{"compound": "pristine Ta(110)", "system": "surface Ta atom (bonded to H and 10 Ta; level with the adsorbate-free surface's top heavy atom; one of 2 alike) beside reacted HF (split into F (on Ta) and H (on Ta)), surface coverage 0.81 nm⁻²", "method": "PBEsol ΔSCF on r2SCAN+rVV10 geometries", "remark": "its lab check passed, but had no case like this; other products may be lower", "Ta 4f7/2 binding energy (referenced to the Fermi level, calibrated to one measured line) [eV]": 21.90, "Ta 4f7/2 binding energy shift relative to the substrate peak [eV]": 0.33}